DFT results

gas-phase dissociation GeCl<sub>3</sub>(hfac) → GeCl<sub>3</sub> + hfac, hfac: hexafluoroacetylacetonato / r²SCAN-D4//ωB97X-D3(BJ) (remark: not checked against measurements) / BDE at 0 K: 2.72 eV
boron nitride in No. 216, Si<sub>B</sub>–H<sub>i</sub> pair, charge +1, spin 1/2, about C3v symmetry, nucleus: Si with 1 H at 1.63 Å and 4 N at 1.70 Å, part of the defect, 1.63 Å from the atom with the most spin / HSE (remark: this charge is never the stable one; the isotropic part lacks core polarization) / A<sub>iso</sub>(²⁹Si): 19.7 MHz / anisotropic HF interaction constant b for ²⁹Si (defined by A∥ = a + 2b): -8.22 MHz
reaction Rh(acac)(cod)* + O* → Rh(cyclo[CH2CH2CHCHCH2CHCHCH])(acac)* + OH* on Rh(111) precovered with 5.1 O per nm², 1.57 nm² cell, acac: acetylacetonate, cod: 1,5-cyclooctadiene / RPBE//rev-vdW-DF2 / reaction barrier referenced to the separately adsorbed reactants: 1.16 eV
adsorbed TaCl<sub>5</sub> on rutile TiO<sub>2</sub>(110) after fluorination to 5.2 terminal plus 5.2 bridging F per nm², coverage 0.87 per nm², intact / RPBE-D3//r²SCAN+rVV10 (remark: not checked against measurements; depends on the slab's thickness; the surface is metastable, as it has a lower form) / adsorption energy, defined as E(adsorbate/surface) − E(surface) − E(free adsorbate): -0.48 eV